We ran Boltzmann transport at a constant relaxation time (r2SCAN's bands fitted to HSE06's, with spin-orbit coupling) on Ni$_3$Co$_2$Ti$_4$ScLi$_3$Ge$_5$ (space group No. 1) and found that its conductivity mass with 10²¹ holes per cm³ at 600 K is 1.73 mₑ, its Seebeck coefficient with 10²¹ holes per cm³ at 600 K from the bands alone is 182 μV/K and its complexity factor with 10²¹ electrons per cm³ at 600 K is 1.5.